Calculated properties

We ran G0W0@ωB97X-D3(BJ)//ωB97X-D3(BJ) on gaseous Cu(acac)(CO) (name: (acetylacetonato)(carbonyl)copper) (remark: not checked against measurements) and found that its binding energy of occupied level 13, counted from the highest, with levels of like energy grouped is 14.2 eV, its binding energy of occupied level 14, counted from the highest, with levels of like energy grouped is 14.3 eV, its binding energy of occupied level 15, counted from the highest, with levels of like energy grouped is 14.9 eV, its binding energy of occupied level 16, counted from the highest, with levels of like energy grouped is 15.9 eV, its binding energy of occupied level 17, counted from the highest, with levels of like energy grouped is 16.2 eV and its binding energy of occupied level 18, counted from the highest, with levels of like energy grouped is 16.4 eV.
When gaseous SF4Br (name: bromotetrafluorosulfur) is calculated with G0W0@ωB97X-D3(BJ)//ωB97X-D3(BJ) (remark: not checked against measurements; a species has a lower, rearranged form), the binding energy of occupied level 13, counted from the highest, with levels of like energy grouped is 19.4 eV, the binding energy of occupied level 14, counted from the highest, with levels of like energy grouped is 20.3 eV, the binding energy of occupied level 15, counted from the highest, with levels of like energy grouped is 20.7 eV, the binding energy of occupied level 16, counted from the highest, with levels of like energy grouped is 24.2 eV, the binding energy of occupied level 17, counted from the highest, with levels of like energy grouped is 24.8 eV and the binding energy of occupied level 18, counted from the highest, with levels of like energy grouped is 27.1 eV.
When gaseous Y(EtCp)2 (name: bis(ethylcyclopentadienyl)yttrium) is calculated with G0W0@ωB97X-D3(BJ)//ωB97X-D3(BJ) (remark: not checked against measurements), the binding energy of occupied level 13, counted from the highest, with levels of like energy grouped is 15.4 eV, the binding energy of occupied level 14, counted from the highest, with levels of like energy grouped is 16.6 eV, the binding energy of occupied level 15, counted from the highest, with levels of like energy grouped is 17.4 eV, the binding energy of occupied level 16, counted from the highest, with levels of like energy grouped is 17.8 eV, the binding energy of occupied level 17, counted from the highest, with levels of like energy grouped is 20.3 eV and the binding energy of occupied level 18, counted from the highest, with levels of like energy grouped is 22.1 eV.
When gaseous Nb(NtBu)F (name: (tert-butylimido)fluoroniobium) is calculated with G0W0@ωB97X-D3(BJ)//ωB97X-D3(BJ) (remark: not checked against measurements), the binding energy of occupied level 13, counted from the highest, with levels of like energy grouped is 14.5 eV, the binding energy of occupied level 14, counted from the highest, with levels of like energy grouped is 15.2 eV, the binding energy of occupied level 15, counted from the highest, with levels of like energy grouped is 15.4 eV, the binding energy of occupied level 16, counted from the highest, with levels of like energy grouped is 17.5 eV, the binding energy of occupied level 17, counted from the highest, with levels of like energy grouped is 22.3 eV and the binding energy of occupied level 18, counted from the highest, with levels of like energy grouped is 22.6 eV.
We ran G0W0@ωB97X-D3(BJ)//ωB97X-D3(BJ) on gaseous Si(OMe)3(acac) (name: (acetylacetonato)trimethoxysilane) and found that its binding energy of occupied level 13, counted from the highest, with levels of like energy grouped is 14.9 eV, its binding energy of occupied level 14, counted from the highest, with levels of like energy grouped is 15.5 eV, its binding energy of occupied level 15, counted from the highest, with levels of like energy grouped is 15.8 eV, its binding energy of occupied level 16, counted from the highest, with levels of like energy grouped is 16.3 eV, its binding energy of occupied level 17, counted from the highest, with levels of like energy grouped is 16.8 eV and its binding energy of occupied level 18, counted from the highest, with levels of like energy grouped is 17.0 eV.
When gaseous SnCl2Br (name: bromodichlorotin) is calculated with G0W0@ωB97X-D3(BJ)//ωB97X-D3(BJ) (remark: not checked against measurements), the binding energy of occupied level 13, counted from the highest, with levels of like energy grouped is 24.3 eV, the binding energy of occupied level 14, counted from the highest, with levels of like energy grouped is 24.9 eV and the binding energy of occupied level 15, counted from the highest, with levels of like energy grouped is 25.4 eV.
We ran G0W0@ωB97X-D3(BJ)//ωB97X-D3(BJ) on gaseous RhCl(NH2) (name: amidochlororhodium) (remark: not checked against measurements; a ground state's spin is unsure) and found that its binding energy of occupied level 13, counted from the highest, with levels of like energy grouped is 12.8 eV, its binding energy of occupied level 14, counted from the highest, with levels of like energy grouped is 14.9 eV, its binding energy of occupied level 15, counted from the highest, with levels of like energy grouped is 15.2 eV, its binding energy of occupied level 16, counted from the highest, with levels of like energy grouped is 17.2 eV, its binding energy of occupied level 17, counted from the highest, with levels of like energy grouped is 23.7 eV and its binding energy of occupied level 18, counted from the highest, with levels of like energy grouped is 27.0 eV.
When gaseous Rh(thd)(CO) (name: carbonyl(2,2,6,6-tetramethyl-3,5-heptanedionato)rhodium) is calculated with G0W0@ωB97X-D3(BJ)//ωB97X-D3(BJ) (remark: not checked against measurements), the binding energy of occupied level 13, counted from the highest, with levels of like energy grouped is 13.7 eV, the binding energy of occupied level 14, counted from the highest, with levels of like energy grouped is 14.2 eV, the binding energy of occupied level 15, counted from the highest, with levels of like energy grouped is 14.5 eV, the binding energy of occupied level 16, counted from the highest, with levels of like energy grouped is 15.0 eV, the binding energy of occupied level 17, counted from the highest, with levels of like energy grouped is 15.2 eV and the binding energy of occupied level 18, counted from the highest, with levels of like energy grouped is 15.2 eV.
When gaseous B(iPr)Cl2 (name: dichloro(isopropyl)borane) is calculated with G0W0@ωB97X-D3(BJ)//ωB97X-D3(BJ), the binding energy of occupied level 13, counted from the highest, with levels of like energy grouped is 20.0 eV.
We ran G0W0@ωB97X-D3(BJ)//ωB97X-D3(BJ) on gaseous CF3CH2 (name: 2,2,2-trifluoroethyl radical) (remark: not checked against measurements) and found that its binding energy of occupied level 13, counted from the highest, with levels of like energy grouped is 25.3 eV, its binding energy of occupied level 14, counted from the highest, with levels of like energy grouped is 26.0 eV, its binding energy of occupied level 15, counted from the highest, with levels of like energy grouped is 38.2 eV and its binding energy of occupied level 16, counted from the highest, with levels of like energy grouped is 40.9 eV.
When gaseous Y(NH2)(OEt)2 (name: amidodiethoxoyttrium) is calculated with G0W0@ωB97X-D3(BJ)//ωB97X-D3(BJ) (remark: not checked against measurements), the binding energy of occupied level 13, counted from the highest, with levels of like energy grouped is 24.7 eV, the binding energy of occupied level 14, counted from the highest, with levels of like energy grouped is 28.9 eV, the binding energy of occupied level 15, counted from the highest, with levels of like energy grouped is 32.0 eV and the binding energy of occupied level 16, counted from the highest, with levels of like energy grouped is 32.5 eV.
When gaseous Fe(dmbd)(CO)3 (name: tricarbonyl(2,3-dimethylbutadiene)iron) is calculated with G0W0@ωB97X-D3(BJ)//ωB97X-D3(BJ) (remark: not checked against measurements), the binding energy of occupied level 13, counted from the highest, with levels of like energy grouped is 14.9 eV, the binding energy of occupied level 14, counted from the highest, with levels of like energy grouped is 15.3 eV, the binding energy of occupied level 15, counted from the highest, with levels of like energy grouped is 15.6 eV, the binding energy of occupied level 16, counted from the highest, with levels of like energy grouped is 15.7 eV, the binding energy of occupied level 17, counted from the highest, with levels of like energy grouped is 15.8 eV and the binding energy of occupied level 18, counted from the highest, with levels of like energy grouped is 16.3 eV.
When gaseous Sn(CF3) (name: (trifluoromethyl)tin) is calculated with G0W0@ωB97X-D3(BJ)//ωB97X-D3(BJ) (remark: not checked against measurements), the binding energy of occupied level 13, counted from the highest, with levels of like energy grouped is 37.3 eV and the binding energy of occupied level 14, counted from the highest, with levels of like energy grouped is 39.7 eV.
When gaseous MoCp(OMe)2 (name: (cyclopentadienyl)dimethoxomolybdenum) is calculated with G0W0@ωB97X-D3(BJ)//ωB97X-D3(BJ) (remark: not checked against measurements), the binding energy of occupied level 13, counted from the highest, with levels of like energy grouped is 14.1 eV, the binding energy of occupied level 14, counted from the highest, with levels of like energy grouped is 14.2 eV, the binding energy of occupied level 15, counted from the highest, with levels of like energy grouped is 14.9 eV, the binding energy of occupied level 16, counted from the highest, with levels of like energy grouped is 15.1 eV, the binding energy of occupied level 17, counted from the highest, with levels of like energy grouped is 15.3 eV and the binding energy of occupied level 18, counted from the highest, with levels of like energy grouped is 17.8 eV.
We ran G0W0@ωB97X-D3(BJ)//ωB97X-D3(BJ) on gaseous Ir(CO)4 (name: tetracarbonyliridium) (remark: not checked against measurements) and found that its binding energy of occupied level 13, counted from the highest, with levels of like energy grouped is 19.5 eV, its binding energy of occupied level 14, counted from the highest, with levels of like energy grouped is 20.2 eV and its binding energy of occupied level 15, counted from the highest, with levels of like energy grouped is 35.1 eV.
When gaseous CuF(vtms) (name: fluoro(vinyltrimethylsilane)copper) is calculated with G0W0@ωB97X-D3(BJ)//ωB97X-D3(BJ) (remark: not checked against measurements), the binding energy of occupied level 13, counted from the highest, with levels of like energy grouped is 14.0 eV, the binding energy of occupied level 14, counted from the highest, with levels of like energy grouped is 14.3 eV, the binding energy of occupied level 15, counted from the highest, with levels of like energy grouped is 14.8 eV, the binding energy of occupied level 16, counted from the highest, with levels of like energy grouped is 15.3 eV, the binding energy of occupied level 17, counted from the highest, with levels of like energy grouped is 16.1 eV and the binding energy of occupied level 18, counted from the highest, with levels of like energy grouped is 17.1 eV.
When gaseous SiMe2(NiPr2) (name: (diisopropylamido)dimethylsilicon) is calculated with G0W0@ωB97X-D3(BJ)//ωB97X-D3(BJ) (remark: not checked against measurements), the binding energy of occupied level 13, counted from the highest, with levels of like energy grouped is 14.2 eV, the binding energy of occupied level 14, counted from the highest, with levels of like energy grouped is 14.4 eV, the binding energy of occupied level 15, counted from the highest, with levels of like energy grouped is 14.9 eV, the binding energy of occupied level 16, counted from the highest, with levels of like energy grouped is 15.2 eV, the binding energy of occupied level 17, counted from the highest, with levels of like energy grouped is 15.9 eV and the binding energy of occupied level 18, counted from the highest, with levels of like energy grouped is 16.6 eV.
When gaseous SnF2Cl (name: chlorodifluorotin) is calculated with G0W0@ωB97X-D3(BJ)//ωB97X-D3(BJ) (remark: not checked against measurements), the binding energy of occupied level 13, counted from the highest, with levels of like energy grouped is 25.6 eV and the binding energy of occupied level 14, counted from the highest, with levels of like energy grouped is 35.8 eV.
We ran G0W0@ωB97X-D3(BJ)//ωB97X-D3(BJ) on gaseous RhCp(vtms) (name: (cyclopentadienyl)(vinyltrimethylsilane)rhodium) (remark: not checked against measurements) and found that its binding energy of occupied level 13, counted from the highest, with levels of like energy grouped is 13.8 eV, its binding energy of occupied level 14, counted from the highest, with levels of like energy grouped is 13.8 eV, its binding energy of occupied level 15, counted from the highest, with levels of like energy grouped is 14.1 eV, its binding energy of occupied level 16, counted from the highest, with levels of like energy grouped is 14.3 eV, its binding energy of occupied level 17, counted from the highest, with levels of like energy grouped is 14.9 eV and its binding energy of occupied level 18, counted from the highest, with levels of like energy grouped is 15.9 eV.
When gaseous Mn2(CO)10 (name: dimanganese decacarbonyl) is calculated with G0W0@ωB97X-D3(BJ)//ωB97X-D3(BJ) (remark: not checked against measurements), the binding energy of occupied level 13, counted from the highest, with levels of like energy grouped is 17.2 eV, the binding energy of occupied level 14, counted from the highest, with levels of like energy grouped is 19.0 eV, the binding energy of occupied level 15, counted from the highest, with levels of like energy grouped is 19.8 eV, the binding energy of occupied level 16, counted from the highest, with levels of like energy grouped is 20.2 eV and the binding energy of occupied level 17, counted from the highest, with levels of like energy grouped is 34.9 eV.
We ran G0W0@ωB97X-D3(BJ)//ωB97X-D3(BJ) on gaseous SiH2F(NsBu2) (name: (di-sec-butylamino)fluorosilane) and found that its binding energy of occupied level 13, counted from the highest, with levels of like energy grouped is 14.9 eV, its binding energy of occupied level 14, counted from the highest, with levels of like energy grouped is 15.3 eV, its binding energy of occupied level 15, counted from the highest, with levels of like energy grouped is 15.6 eV, its binding energy of occupied level 16, counted from the highest, with levels of like energy grouped is 15.6 eV, its binding energy of occupied level 17, counted from the highest, with levels of like energy grouped is 16.0 eV and its binding energy of occupied level 18, counted from the highest, with levels of like energy grouped is 16.8 eV.
When gaseous IrMe(CO)2 (name: dicarbonyl(methyl)iridium) is calculated with G0W0@ωB97X-D3(BJ)//ωB97X-D3(BJ) (remark: not checked against measurements), the binding energy of occupied level 13, counted from the highest, with levels of like energy grouped is 34.9 eV.
When gaseous As(OEt)3 (name: triethoxyarsine) is calculated with G0W0@ωB97X-D3(BJ)//ωB97X-D3(BJ), the binding energy of occupied level 13, counted from the highest, with levels of like energy grouped is 16.2 eV, the binding energy of occupied level 14, counted from the highest, with levels of like energy grouped is 16.5 eV and the binding energy of occupied level 15, counted from the highest, with levels of like energy grouped is 19.0 eV.